1. ordered Mg0.75Cd0.25Te in P-43m, no. 215, gold interstitial, ordered alloy: r2SCAN+rVV10 with HSE06 band edges (remark: a lower state may be missing) maximum stable charge state, q_max 1 e, lowest stable charge state -1 e
2. α-dibismuth triselenide, magnesium incorporated on the bismuth sublattice: r2SCAN+rVV10 with HSE06 band edges (remark: this method missed its lab check) maximum stable charge state, q_max 0.00 e, lowest stable charge state -1 e
3. Si2CN4 (silicon carbodiimide nitride) in Aea2, no. 41, indium incorporated on the carbon sublattice: DD-RSH-CAM (remark: a charge may not be stable; the carriers may be the host's own; a further charge may be stable; this method missed its lab check) maximum stable charge state, q_max 3 e
4. rock-salt PbSe in Fm-3m, interstitial N: DD-RSH-CAM (remark: a lower state may be missing; this method missed its lab check) maximum stable charge state, q_max 0.00 e, lowest stable charge state -1 e
5. B-diniobium pentoxide in C2/c, no. 15, zinc incorporated on the niobium sublattice: HSE06 hybrid DFT maximum stable charge state, q_max 3 e, lowest stable charge state -3 e
6. ordered AlSb0.5As0.5 in P-4m2, no. 115, molybdenum interstitial, ordered alloy: r2SCAN+rVV10 with HSE06 band edges (remark: a lower state may be missing; a further charge may be stable; a charge may not be stable) maximum stable charge state, q_max 2 e
7. ordered Mg0.5Zn0.5Se in P-4m2, no. 115, aluminum incorporated on the magnesium sublattice, ordered alloy: r2SCAN+rVV10 with HSE06 band edges (remark: this method missed its lab check) maximum stable charge state, q_max 1 e, lowest stable charge state 0.00 e
8. tetragonal BaTiO3 in P4mm, interstitial Pd: DD-RSH-CAM (remark: the perfect host is probably unstable at 0 K; a lower state may be missing; a further charge may be stable; this method missed its lab check) maximum stable charge state, q_max 4 e, lowest stable charge state 0.00 e
9. ordered Ga0.25Al0.75P in P-43m, no. 215, beryllium incorporated on the aluminum sublattice, ordered alloy: r2SCAN with HSE06 band edges (remark: this method missed its lab check) maximum stable charge state, q_max 0.00 e, lowest stable charge state -1 e
10. ordered PbZr0.5Ti0.5O3 in R3m, no. 160, rhodium incorporated on the zirconium sublattice: r2SCAN with HSE06 band edges (remark: a further charge may be stable) maximum stable charge state, q_max 2 e, lowest stable charge state -5 e
11. luzonite Ga3AlAs4 in P-43m, Fe on Al's site, an ordered alloy: HSE06 hybrid DFT (remark: this method missed its lab check) maximum stable charge state, q_max 0.00 e, lowest stable charge state -1 e
12. InAl3P4 in P-43m, Li on In's site, an ordered alloy: HSE06 hybrid DFT maximum stable charge state, q_max 0.00 e, lowest stable charge state -2 e
13. YAl3N4 in Cm, Re on Al's site, an ordered alloy, on the 2a site with 4 N neighbours at a mean 1.96 Å: r2SCAN with HSE06 band edges maximum stable charge state, q_max 4 e
14. ordered In0.5Al0.5P in P-4m2, no. 115, barium incorporated on the aluminum sublattice: r2SCAN with HSE06 band edges (remark: a further charge may be stable; this method missed its lab check) maximum stable charge state, q_max 2 e, lowest stable charge state -1 e
15. cristobalite-like germanium(IV) selenide in I-42d, no. 122, manganese interstitial: r2SCAN+rVV10 with HSE06 band edges (remark: a lower state may be missing; a further charge may be stable) maximum stable charge state, q_max 2 e
16. GaAl7N8 in Cm, Ag on Ga's site, an ordered alloy: DD-RSH-CAM (remark: a further charge may be stable) maximum stable charge state, q_max 4 e, lowest stable charge state -2 e